{"compound": "tetragonal CaZn4Te5", "space_group": "No. 119", "method": "TASK", "hole conductivity effective mass (directional harmonic mean) [m_0]": 0.639}